Calculated properties

Calculations on GaAl2As3 (P3m1) with PET-MAD-S 1.6 (machine-learned potential) yield a modulus of rigidity (Hill average) of 39.91 GPa, a Young's modulus (Voigt–Reuss–Hill average) of 99.94 GPa, a Poisson's ratio (Hill) of 0.252, an empirically estimated Vickers hardness of 6.026 GPa, a polycrystalline longitudinal sound velocity of 5.345 km/s and a transverse acoustic velocity vT in polycrystalline form of 3.077 km/s.
With SevenNet-l3i5+D3(BJ) (machine-learned potential), we obtain for ordered In0.5Ga0.5Sb (P3m1, No. 156) a bulk modulus B of 40 GPa.
With GGA-PBEsol, we obtain for mu-Ta7Co6 a lattice parameter a of 4.903 Å, a c of 25.94 Å, a density of 14.95 g/cm3, an average nearest-neighbour interatomic distance of 2.527 Å, a minimum distance from Ta to its nearest neighbors of 2.498 Å and a distance from Ta to its farthest first-shell neighbor of 3.120 Å.
Calculations on potassium copper arsenide (K2CuAs) (Cmcm, No. 63) (-1.5% biaxial strain in the (001) plane) with GGA-PBE yield a directional harmonic mean hole mass ⟨1/mh*⟩⁻¹ of 1.638 m0, an energy relative to the unstrained structure of 1.785 meV/atom and a half-trace of the in-plane stress tensor (compression negative) of -0.625 GPa.
With RPBE, we obtain for aluminum vanadium arsenide (Al3V2As3) (R32, No. 155) (no spin) a N(E) within ~0.2 eV of EF of 0.974 states/eV per atom.
Calculations on ordered TlIn0.5Ga0.5Se2 (I-42m, No. 121) with vdW-DF-cx yield a calculated smallest valence-to-conduction band gap at the same k-point of 0.438 eV.
Calculations on CoPtNi2 intermetallic (Pmmm, No. 47) with DFT-LDA yield a magnetic moment per atom of 0.80 μ_B/atom.
Calculations on Sn6O (P-31c) with PBE+D2 (remark: doubtful: it includes the strain energy of another functional's geometry) yield a formation enthalpy of -0.32 eV/atom.